Calculated properties

Na3Li(SO4)2·6H2O (R3c, rhombohedral) | vdW-DF3-opt2 | formation energy per atom -1.45 eV per atom